Calculated properties

α-quartz SiO2(0001) with a geminal silanol density of 9.7 nm⁻², etch step (*O)2SiF2 + CHF3(g) → (*O)SiF3 + *OCHF2 (CHF3 breaking the Si-O back bond), computational cell spanning 1.44 nm² in the surface plane / r2SCAN+rVV10 (remark: charges from the smooth valence density) / total Bader charge of the atoms that came from the gas (at the transition state) -0.12 e / total Bader charge of the atoms that came from the gas (with the products adsorbed) -0.27 e